{"compound": "Ba4Cu3O6(SeO3)", "space_group": "R3m", "method": "r²SCAN+U", "ρ [g cm⁻³]": 6.19, "energy above the convex hull of competing phases [meV/atom]": 98}
{"compound": "Cu6InGe", "space_group": "P4/mmm", "method": "r2SCAN meta-GGA", "ρ [g cm⁻³]": 9.03, "energy above the convex hull of competing phases [meV/atom]": 45, "E_coh [eV per atom]": 3.68, "density of states at the Fermi energy [per eV per atom]": 0.29}
{"compound": "ScAl3F12", "space_group": "R-3c", "method": "r2SCAN meta-GGA", "ρ [g cm⁻³]": 3.12, "energy above the convex hull of competing phases [meV/atom]": 25, "E_coh [eV per atom]": 5.53}
{"compound": "PbCd2O4", "space_group": "Pbam", "method": "r2SCAN meta-GGA", "ρ [g cm⁻³]": 8.78, "energy above the convex hull of competing phases [meV/atom]": -14, "E_coh [eV per atom]": 3.51}
{"compound": "Bi3CuO6", "space_group": "P2/m", "method": "r²SCAN+U", "ρ [g cm⁻³]": 8.95, "energy above the convex hull of competing phases [meV/atom]": 85}
{"compound": "InNb3O8", "space_group": "Cmcm", "method": "r2SCAN meta-GGA", "ρ [g cm⁻³]": 4.65, "energy above the convex hull of competing phases [meV/atom]": 42, "E_coh [eV per atom]": 6.33}
{"compound": "ordered In0.75Al0.25As", "space_group": "P-43m", "method": "r²SCAN+rVV10", "ρ [g cm⁻³]": 5.23, "energy above the convex hull of competing phases [meV/atom]": 8, "E_coh [eV per atom]": 3.40}
{"compound": "Ti5N6H2", "space_group": "R-3m", "method": "r2SCAN meta-GGA", "ρ [g cm⁻³]": 4.59, "E_coh [eV per atom]": 5.90, "density of states at the Fermi energy [per eV per atom]": 0.345}
{"compound": "Bi2VO5", "space_group": "I4mm", "method": "r2SCAN meta-GGA", "ρ [g cm⁻³]": 8.07, "energy above the convex hull of competing phases [meV/atom]": 91, "E_coh [eV per atom]": 4.68}
{"compound": "NiCu3Ga", "space_group": "Cm", "method": "r2SCAN meta-GGA", "ρ [g cm⁻³]": 9.06, "energy above the convex hull of competing phases [meV/atom]": 52, "E_coh [eV per atom]": 3.94, "density of states at the Fermi energy [per eV per atom]": 0.40}
{"compound": "BaUSiO6", "space_group": "P42/m", "method": "r2SCAN meta-GGA", "ρ [g cm⁻³]": 5.56, "energy above the convex hull of competing phases [meV/atom]": 41, "E_coh [eV per atom]": 6.51}
{"compound": "MgGeS2", "space_group": "R-3m", "method": "r²SCAN+rVV10", "ρ [g cm⁻³]": 3.55, "energy above the convex hull of competing phases [meV/atom]": 155, "E_coh [eV per atom]": 3.89}
{"compound": "BaY2Te4", "space_group": "Pnma", "method": "r²SCAN+rVV10", "ρ [g cm⁻³]": 5.54, "energy above the convex hull of competing phases [meV/atom]": -42, "E_coh [eV per atom]": 4.84}
{"compound": "TiTaMo", "space_group": "I4mm", "method": "r2SCAN meta-GGA", "ρ [g cm⁻³]": 10.75, "energy above the convex hull of competing phases [meV/atom]": 65, "E_coh [eV per atom]": 6.16, "density of states at the Fermi energy [per eV per atom]": 1.36}
{"compound": "CrReO6", "space_group": "Fm-3m", "method": "r2SCAN meta-GGA", "ρ [g cm⁻³]": 5.66, "energy above the convex hull of competing phases [meV/atom]": 177, "E_coh [eV per atom]": 5.10, "density of states at the Fermi energy [per eV per atom]": 0.20}
{"compound": "orthorhombic BeSiN2", "space_group": "Pna21", "method": "r²SCAN+rVV10", "ρ [g cm⁻³]": 3.25, "energy above the convex hull of competing phases [meV/atom]": -150, "E_coh [eV per atom]": 6.03, "expt.": "density = 3.24 g/cm³ (298 K, X-ray)"}